Calculated properties

hydroxylated α-Al2O3(0001), with 15.3 bridging OH per nm², reaction O-H* + O-AlMe2* → (O)2AlMe* + CH4 (later ligand exchange; following O-H* + AlMe3 → O-AlMe2* + CH4; the grafted Al is bonded to one O and one OH of the surface), 1.37 nm² cell | r2SCAN+rVV10 | H-C distance at the transition state (a bond that the reaction forms) 1.45 Å | Al-O distance at the transition state (a bond that the reaction forms) 2.04 Å | O-H distance at the transition state (a bond that the reaction breaks) 1.17 Å | Al-C distance at the transition state (a bond that the reaction breaks) 2.21 Å | lower bound on the transition state's imaginary frequency 995 cm-1
one excess Na atom in amorphous carbon hydrogenated to 36 at.% H, charge +1, mean over cells | r2SCAN+rVV10 on r2SCAN geometries (remark: not checked against measurements; the glass is a bond-switching model) | barrier to migrate 10 Å from its lowest site 0.85 eV
Cd–Ta pair (neutral atoms, isolated), lowest electronic state found, spin-unrestricted | scalar-relativistic r2SCAN | expectation value of S² (0.9 Å apart) 8.76 | expectation value of S² (1 Å apart) 8.76 | expectation value of S² (1.1 Å apart) 8.76 | expectation value of S² (1.2 Å apart) 8.76 | expectation value of S² (1.3 Å apart) 8.76 | expectation value of S² (1.4 Å apart) 8.76
amorphous Ta$_{2}$O$_{5}$ film surface with an areal OH density of 4.7/nm², tetrakis(dimethylamido)hafnium adsorbed on a full inhibitor layer of butanethiol (bound by BuSH + OH* → C4H9S* + H2O; 3.1 per nm²), 1.27 nm² cell, gas at 10 Pa | transition-state theory on r2SCAN+rVV10 (remark: not checked against measurements; one patch of a glass that a learned potential made; the slab has a lower form; with estimated vibrations) | log10 of the equilibrium fractional coverage by the intact molecule, ignoring reactions (250 °C) -7.3
5-layer stack of BN in Ab Bc Cb Ba Ab stacking, sites lettered from the bottom, anions in capitals | LDA (remark: not checked against measurements) | spacing between the facing atomic planes of layers 1 and 2 (from the bottom) 3.229 Å | spacing between the facing atomic planes of layers 2 and 3 (from the bottom) 3.254 Å | spacing between the facing atomic planes of layers 3 and 4 (from the bottom) 3.229 Å | spacing between the facing atomic planes of layers 4 and 5 (from the bottom) 3.254 Å
adsorbed HF on β-Si$_{3}$N$_{4}$(0001) with surface densities of 6.0 nm⁻² OH and 6.0 nm⁻² NH, coverage 0.67 per nm², intact | RPA@PBEsol//r2SCAN+rVV10 (remark: not checked against measurements; the surface is metastable, as it has a lower form) | adsorption energy (negative if bound) -0.40 eV
polar orthorhombic (Pca21) ZrO$_{2}$ with Ba on 3.12% of the cation sites and compensating vacancies on 1.56% of the O sites, (001) film at -1% biaxial strain, one quasi-random Zr31BaO63 cell | r2SCAN+rVV10 (remark: not checked against measurements) | lattice constant a 5.238 Å | lattice constant b 5.012 Å | lattice constant c 5.143 Å
hydrogen-passivated silicon (111) surface, reaction H* + H* → H2(g) (recombinative desorption) at two neighbouring top atoms (Si-H and Ge-H), 1.15 nm² cell | rev-vdW-DF2//r2SCAN+rVV10 (remark: not checked against measurements) | reaction energy (to the separated products) 1.97 eV | reaction energy (to the adsorbed products, before desorption) 1.91 eV | desorption energy of the gaseous product 0.06 eV
CuAu-ordered GaAlAs$_{2}$, phosphorus-on-aluminum substitution, an ordered alloy | DD-RSH-CAM | distance from the P atom to its nearest neighbour, As (charge +2) 2.36 Å | displacement of the P atom from the lattice site (charge +2) 0.01 Å | distance from the P atom to its nearest neighbour, As (charge 0) 2.34 Å | displacement of the P atom from the lattice site (charge 0) 1.35 Å | distance from the P atom to its nearest neighbour, As (charge -1) 2.31 Å | displacement of the P atom from the lattice site (charge -1) 1.37 Å
SiO$_{2}$(101) (α-cristobalite, 4.9 F nm⁻²), surface F atom (bonded to Si, and to Al of the adsorbate; 0.4 Å below the adsorbate-free surface's top heavy atom) beside intact adsorbed AlCl3, coverage 0.61 per nm² | r2SCAN ΔSCF on r2SCAN+rVV10 geometries (remark: its lab check passed, but had no case like this) | core-level F 1s binding energy (from the vacuum level of the adsorbate-free surface, calibrated to one measured line) 694.76 eV
pristine Cu(100), HfCl4 adsorbed on a full inhibitor layer of (dimethylamino)trimethylsilane (bound by SiMe3(NMe2) → SiC5H14N* + ½ H2; 2.0 per nm²), 1.01 nm² cell | r2SCAN+rVV10 (remark: it binds more strongly between the inhibitors) | shortest distance from the molecule's Cl to the surface's Cu 2.38 Å | shortest distance from the molecule's Hf to an inhibitor's C 2.24 Å | height of the precursor's Hf above the undisturbed layer's top heavy atom -0.3 Å | net Bader charge of the adsorbed molecule -0.22 e
gas-phase reaction Pt(CO)3(PMe3) → Pt(CO)2(PMe3) + CO | r2SCAN-D4//PBE0-D3(BJ) (remark: not checked against measurements) | bond dissociation enthalpy at 298 K 89.3 kJ/mol
short-circuited V(001)/PbTiO$_{3}$(001)/V(001) capacitor with a tetragonal P4mm film, 17 cation planes thick, ending in PbO, bcc V strained to fit the film, abrupt single-domain model, planes counted from the interface that the polarization points away from | r2SCAN+rVV10 (remark: not checked against measurements; the electrode is strained by up to 7.9%) | out-of-plane polar cation-anion offset in cation plane 7 0.51 Å | out-of-plane polar cation-anion offset in cation plane 8 0.36 Å | out-of-plane polar cation-anion offset in cation plane 9 0.51 Å | out-of-plane polar cation-anion offset in cation plane 10 0.36 Å | out-of-plane polar cation-anion offset in cation plane 11 0.50 Å | out-of-plane polar cation-anion offset in cation plane 12 0.36 Å
(2×2) phase of fcc-site O on Ir(111) at 1/4 ML coverage, Si atom (in C6H15O3Si; bonded to 3 O, and to O of the surface) of reacted Si(OEt)4 (split into C6H15O3Si (on Ir and O) and C2H5O (on Ir)), coverage 0.98 per nm² | RPBE ΔSCF on r2SCAN+rVV10 geometries (remark: not checked against measurements; other products may be lower) | core-level Si 2p3/2 binding-energy shift (relative to Si bonded to 4 O in gaseous Si(OEt)4, after adding the adsorbate-free surface's work function) -0.56 eV
otherwise hydrogen-terminated Si(110) surface, band of the rock of SiH2 bonded to Cl and Si (mixed with the motion of the slab's own bonds; one mode per cell) at the reacting site before the step SiH2Cl* → SiH* + HCl(g) (at two bonded surface atoms (Si-SiH2Cl and Si-H)), 1.3 nm² cell | rev-vdW-DF2 | harmonic wavenumber 479 cm-1
Ge [No. 227], 90° Shockley partial dislocation, Burgers vector 1/6⟨112⟩, line along ⟨110⟩, glide plane (111), core structure: glide set, with the single-period reconstruction, dipole array with cores 20 Å apart | HSE06 on r2SCAN geometries (remark: not checked against measurements) | line energy (core, elastic and stacking fault parts) 0.534 eV/Å